Computed values

r²SCAN gives Fe substituting for Au at the (111) coherent twin boundary in gold in Fm-3m (remark: an electronic state is unsure) a local magnetic moment on Fe in the site adjacent to the fault plane of 3.29 μ_B and a magnetic moment of the iron atom at a site remote from the fault plane of 3.28 μ_B.
r²SCAN gives Fe_In at the (111) intrinsic stacking fault in indium monoantimonide in F-43m (charge state 0) a local magnetic moment on Fe in the site adjacent to the fault plane of 3.62 μ_B and a magnetic moment of the iron atom at a site remote from the fault plane of 3.62 μ_B.
r²SCAN predicts that substitutional Fe on the Ti site at a stacking fault on the (001) plane in titanium disilicide in Fddd (shift vector 1/4[110], axes chosen so that b is shortest, a intermediate and c longest) has a local magnetic moment on Fe in the site adjacent to the fault plane of 2.06 μ_B and a magnetic moment of the iron atom at a site remote from the fault plane of 2.07 μ_B.
r²SCAN (VASP) gives Ga-site Fe at the (111) ESF in gallium monoarsenide in F-43m (charge state 0) a local magnetic moment on Fe in the site adjacent to the fault plane of 3.58 μ_B and a magnetic moment of the iron atom at a site remote from the fault plane of 3.57 μ_B.
r²SCAN gives Fe substituting for Zn at the (111) coherent twin boundary in zinc telluride in F-43m (twinned by rotation, not reflection, net charge +1) a local magnetic moment on Fe in the site adjacent to the fault plane of 3.68 μ_B and a magnetic moment of the iron atom at a site remote from the fault plane of 3.68 μ_B.
r²SCAN predicts that Fe substituting for Al at the (110) antiphase boundary in ruthenium monoaluminide in Pm-3m (1/2[1-11] translation, with the structure then moved off ideal parallel to the fault plane) has a local magnetic moment on Fe in the site adjacent to the fault plane of 2.96 μ_B and a magnetic moment of the iron atom at a site remote from the fault plane of 2.78 μ_B.
r²SCAN predicts that iron interstitial at a coherent twin boundary (CTB) lying on (111) in elemental silicon in Fd-3m (charge state 0) has a Fe magnetic moment at the lowest-energy site in the fault of 1.68 μ_B and a magnetic moment of the iron atom at a site remote from the fault plane of 1.93 μ_B.
r²SCAN gives Fe solute atom at an Hf lattice site near the I2 SF on (0001) of hafnium metal in P63/mmc a local magnetic moment on Fe in the site adjacent to the fault plane of 3.05 μ_B and a magnetic moment of the iron atom at a site remote from the fault plane of 3.14 μ_B.
r²SCAN gives Fe substituting for Nb at the (112) coherent twin boundary in columbium in Im-3m (after a lateral shift from the ideal structure) a local magnetic moment on Fe in the site adjacent to the fault plane of 2.49 μ_B and a magnetic moment of the iron atom at a site remote from the fault plane of 2.15 μ_B.
optB86b-vdW on r²SCAN geometries gives Fe on Cu's site in CuAl2 in I4/mcm an atomic magnetic moment of iron of 0.0 μ_B.
r²SCAN gives Fe on Ti's site at the top of the slip by 1/2[1-10] on (110) in TiN in Fm-3m a local magnetic moment on Fe in the site adjacent to the fault plane of 3.08 μ_B and a magnetic moment of the iron atom at a site remote from the fault plane of 3.30 μ_B.